First-principles data

amorphous SiO2 with 4.1 OH per nm², reaction O-H* + MoOF4 → O-MoOF3* + HF, 1.45 nm² cell, gas at 10 Pa
functional: transition-state theory on rev-vdW-DF2//r²SCAN+rVV10
remark: this method missed its lab check on sticking probabilities; one patch of a glass that a learned potential made; the slab has a lower form
lg(r_net / s⁻¹) per site, competing pathways excluded, T = 150 °C: 4.1
lg(r_net / s⁻¹) per site, competing pathways excluded, T = 250 °C: 3.6
lg(r_net / s⁻¹) per site, competing pathways excluded, T = 350 °C: 2.9
lg(r_net / s⁻¹) per site, competing pathways excluded, T = 450 °C: 2.4